Calculations on Sr2Pd3AuAs4 in P-4m2 with r²SCAN yield a plasma frequency of 3.90 eV, a rms Fermi velocity of 5.97 ×10⁵ m/s, a resistivity times mean free path of 20.5 ×10⁻¹⁶ Ω m², a lowest plasma frequency of 2.77 eV, a highest plasma frequency of 4.35 eV and a resistivity times mean free path along best axis of 16.7 ×10⁻¹⁶ Ω m².